Simulation summary

Task: estimate the r²SCAN result for NaSrLaF6 [P3].
Answer: formation energy -4.09 eV per atom

Q: What does r²SCAN give for D022 TiAl₃?
A: The shear modulus is 98 GPa and the Young's modulus E is 228 GPa.
Measurements on it find a shear modulus of 93 GPa (tI8, polycrystal, average of single-crystal constants) and a Young's modulus of 215 GPa.

Q: What does r²SCAN give for the (011̄8) facet of Ni₄Be₃Si [No. 166] (no spin)?
A: The workfunction is 5.10 eV.

Task: estimate the HSE result for Hg₂BeTe₃ [No. 9].
Answer: calculated smallest direct gap 1.13 eV, bandgap calculated with spin–orbit coupling (SOC) 0.85 eV, density 7.27 g/cm3 and energy relative to the most stable decomposition products 27 meV atom⁻¹

Task: estimate the rev-vdW-DF2 result for Ba6Sb3O2 [I4/mmm].
Answer: density 5.24 g/cm3, energy relative to the most stable decomposition products 45 meV atom⁻¹ and total DOS at the Fermi energy 0.58 per eV per atom

Q: What does r²SCAN give for Ti₂Co₃Sn₂ [No. 160]?
A: The formation energy is -0.35 eV per atom.

Q: What does GW (G0W0@r2SCAN) give for delta1-LiZnPO₄ (start: r²SCAN)?
A: The calculated bandgap energy is 7.80 eV.

Q: What does r²SCAN give for the (102) surface of ErWC2 [Pnma]?
A: The workfunction is 3.41 eV.

Task: estimate the r2SCAN+rVV10 result for Sb₂TeBr [No. 166].
Answer: shear modulus 13 GPa and Young's modulus E 32 GPa

Task: estimate the r2SCAN, with independent particles result for Fe₆Si₂B [No. 189].
Answer: optical constant k of the film at 193 nm 2.07 and n_film(193 nm) 2.11

Task: estimate the r²SCAN result for V₂GaC [No. 194].
Answer: minimum over directions of the phonon-limited resistivity ρ at 300 K (r2SCAN, with SOC correction if any) 17.50 μΩ·cm

Task: estimate the vdW-DF3-opt2 result for Pb3CdSe4 [R-3m].
Answer: density 7.92 g/cm3 and energy relative to the most stable decomposition products 24 meV atom⁻¹